DFT results

ZrSeS2 [P21/m] | r2SCAN+rVV10 | formation energy per atom -1.33 eV/atom
Sr4SiSe2 [C2/m] | r2SCAN | formation energy per atom -1.50 eV/atom
ScZr3N5 [P63/mmc] | r2SCAN | formation energy per atom -1.64 eV/atom
Ca2La3Ge5 [P21/c] | r2SCAN | formation energy per atom -0.86 eV/atom
CuTi2SbO6 [P-1] | r2SCAN+rVV10 | formation energy per atom -2.40 eV/atom
CrRuTe3 [Imm2] | r2SCAN+rVV10 | formation energy per atom -0.36 eV/atom
GeSb2S7 [P-421m] | r2SCAN+rVV10 | formation energy per atom -0.03 eV/atom
Sr2Y2CP2 [Cmce] | r2SCAN | formation energy per atom -1.08 eV/atom
GdY3RuCl5 [P1] | r2SCAN+U | formation energy per atom -1.76 eV/atom
In3Te4Br [Cm] | r2SCAN+rVV10 | formation energy per atom -0.51 eV/atom
YPtCrO5 [I4/mmm] | r2SCAN+U | formation energy per atom -2.06 eV/atom
Na4AlNH4 [P3m1] | r2SCAN+rVV10 | formation energy per atom -0.54 eV/atom
ZrTaV2Se6 [C2/m] | r2SCAN+rVV10 | formation energy per atom -0.89 eV/atom
Zn4SiN4 [Pc] | r2SCAN | formation energy per atom -0.42 eV/atom
CuAuCdO [Pc] | r2SCAN | formation energy per atom -0.63 eV/atom
NiZr2O5 [P21/c] | r2SCAN+U | formation energy per atom -3.12 eV/atom
MgMo2O7 [P21/c] | r2SCAN | formation energy per atom -2.32 eV/atom
BiRh3S6 [P2/c] | r2SCAN+rVV10 | formation energy per atom -0.53 eV/atom
GaBO3 [C2/m] | r2SCAN | formation energy per atom -2.21 eV/atom
Bi2NiS5 [P2/m] | r2SCAN+rVV10 | formation energy per atom -0.34 eV/atom
TiGe5 [P63/mmc] | r2SCAN | formation energy per atom 0.11 eV/atom
Y2Sc4Rh3B6 [P6/mmm] | r2SCAN | formation energy per atom -0.81 eV/atom
Li4SnTe4 [Aea2] | HSE06 | formation energy per atom -0.84 eV/atom
CsRuClO6 [P-1] | r2SCAN | formation energy per atom -0.83 eV/atom